DFT results

When a Cl atom (bonded to 3 Ru of the surface) of the adsorbed product of the step TiCl4 → TiCl3* + Cl* on uncovered (0001) face of ruthenium (coverage 0.99 per nm²) is calculated with r2SCAN+rVV10 (remark: the product may have lower forms), the shortest Cl–Ru bond length to the surface is 2.45 Å, the largest Cl(adsorbate)–Ru(surface) bond distance is 2.48 Å and the z coordinate relative to the highest non-hydrogen atom of the slab without adsorbate is 1.9 Å.